DFT results

r2SCAN+rVV10 run on AlN(0001) surface terminated by NH2 on three quarters of the top Al and by NH3 on the remaining quarter, (cyclopentadienyl)tris(dimethylamido)hafnium adsorbed, slab cell with a surface area of 1.00 nm² (remark: the polar slab has an unscreened field) finished: min. d(H···H) between adsorbate and surface = 2.15 Å, total Bader charge of the adsorbed molecule = -0.01 e
r2SCAN+rVV10 run on amorphous Si3N4 with 4.3 NH2 and 4.3 NH per nm², carrying the product of Mo(PhEt)2 → Mo(PhEt)* + PhEt, H2 adsorbed, 1.16 nm² cell (remark: one patch of a glass that a learned potential made; the precursor's own reaction is doubtful; the slab has a lower form) finished: min. d(H···H) between adsorbate and surface = 2.22 Å, total Bader charge of the adsorbed molecule = 0.00 e